DFT results

Calculations on a (001) film of LiAg2 (about 14 Å thick ({0001} on the underlying hexagonal axes)) with PBE+D3(BJ) yield a work function Φ of 3.96 eV.

Calculations on the (1 0 0) facet of Pd2Ni5 (C2/m) (4.0 Å film) with DFT-LDA yield a work function Φ of 4.97 eV.